Calculated properties

When Ca(ClO4)2·4H2O in P-1 is calculated with r2SCAN+rVV10 shifted to the HSE06 gap, the long-wavelength index of refraction is 1.55, the ε_∞ is 2.40, the 589 nm refractive index is 1.56, the Δn (long-wavelength limit) is 0.019, the birefringence at 589 nm is 0.018 and the Abbe no. is 80.
We ran HSE06 on AlCl5 in Cm and found that its calculated minimum direct energy gap is 3.32 eV and its calculated band gap with SOC is 3.28 eV.
We ran r2SCAN+rVV10 on Ta2CTe2 in R-3m and found that its ε_1 at 633 nm is 5.0 and its Im(ε) at 633 nm is 10.
We ran r2SCAN on Ni5Cu2Zn in I4/mmm (remark: metallic, and in good metals electrons carry most of the heat) and found that its ratio of bulk to shear moduli (K/G) is 2.55, its longitudinal sound velocity is 5.63 km/s, its transverse sound velocity is 2.86 km/s, its average elastic wave velocity v_m is 3.20 km/s, its characteristic Debye temperature Θ is 429 K and its minimum lattice thermal conductivity κ_min is 1.3 W/(m·K).
We ran r2SCAN+U+rVV10 on WTeBr9 in P21/m and found that its band gap pressure coefficient is -102 meV/GPa, its calculated hydrostatic deformation potential of the gap (dE_g/dlnV) is 1.20 eV, its calculated direct band gap deformation potential ∂E_g,dir/∂ln V is 1.16 eV, its logarithmic derivative of the magnetic moment with respect to volume is -0.17 and its hydrostatic bulk modulus is 11.8 GPa.
We ran r2SCAN on Gd3Ag3Ge2Si in P-62m and found that its avg. Bader vol. (Gd) is 18.1 Å³, its avg. Bader vol. (Ag) is 20.9 Å³, its avg. Bader vol. (Ge) is 24.8 Å³ and its avg. Bader vol. (Si) is 20.8 Å³.
We ran r2SCAN+rVV10 on KGdMgTe3 in Cmcm and found that its formation energy is -1.41 eV per atom.
When ScRh2B2 in I4/mmm is calculated with r2SCAN, the formation energy is -0.74 eV per atom.
When Cs2NpPuSe4 in P2/m is calculated with r2SCAN+rVV10, the formation energy relative to the convex hull is 0.0 meV atom⁻¹, the cohesion energy is 4.44 eV per atom and the ρ_calc is 6.52 g/cc.
We ran r2SCAN on PbGaO(BO3) in Pnma and found that its conduction-band density-of-states effective mass is 2.6 m0, its electron effective density of states (Nc) at 300 K is 1e+20 cm^-3, its energy offset of the second conduction band from the first is 0.20 eV, its hole effective mass is 2.1 m0, its density of states effective mass of holes is 3.6 m0 and its effective DOS N_v (T = 300 K) is 1.7e+20 cm^-3.
When NaCaYCl6 in P-31c is calculated with r2SCAN+rVV10, the effective mass of holes in the a–b plane is 7.8 m0 and the hole effective mass along c is 1.1 m0.
When Ti5Au in Cmmm is calculated with r2SCAN, the mean atomic volume is 17.1 Å³ per atom.